Formula	Case	Theory	Remark	Result
thermal ALD of ZrSi₂ on ZrSi₂(021) with Si termination (lattice axes c < a < b), ZrBr₄ then SiH₃CH₃	doses: 10 Pa for 2 s then 100 Pa for 10 s, with 5 s purges	a mean-field microkinetic model on r2SCAN+rVV10//rev-vdW-DF2 (worse than guessing on published processes)	this model missed its lab check; saturation is unsure, as dense layers rebuild the surface; no growth of ZrSi2, with solid SiC favoured; that may be false, as this functional puts deposition too far uphill	net Si growth per cycle at 200 °C 0.00 atoms/nm²; net Zr growth per cycle at 200 °C 0.00 atoms/nm²
thermal ALD of Ti5Si3 on Si/Ti-terminated Ti5Si3(0001) from Ti(N(CH3)2)2Cl2, then SiH4	doses: 10 Pa for 2 s then 100 Pa for 10 s, with 5 s purges	a mean-field microkinetic model on r2SCAN+rVV10//rev-vdW-DF2 (worse than guessing on published processes)	this model missed its lab check; growth from the precursor alone may be false; the model has no sink for the precursor's carbon, so any that stays limits growth; no growth of Ti5Si3, with solid TiN favoured; that may be false, as this functional puts deposition too far uphill; not yet steady	net Si growth per cycle at 200 °C 0.0084 atoms/nm²; net Ti growth per cycle at 200 °C 0.00 atoms/nm²
thermal ALD TiSi₂ from Ti(CH₃)Cl₃ + SiH₂I₂ (in that order) on Si/Ti-terminated C54-TiSi₂(131), a < b < c convention	doses: 10 Pa for 2 s then 100 Pa for 10 s, with 5 s purges	a mean-field microkinetic model on optB88-vdW//rev-vdW-DF2 (worse than guessing on published processes)	this model missed its lab check; growth from the precursor alone may be false; the model has no sink for the precursor's carbon, so any that stays limits growth; saturation is unsure, as dense layers rebuild the surface; no growth of TiSi2, with solid SiC favoured; that may be false, as this functional puts deposition too far uphill	net Si growth per cycle at 100 °C 0.00 atoms/nm²; net Ti growth per cycle at 100 °C 0.00 atoms/nm²